| Formula | Space group | Functional | Density of states within about 0.2 eV of the Fermi energy [states/eV per atom] |
|---|---|---|---|
| Y3Sb2Se | P-3m1 | HISS+SOC | 0.263 |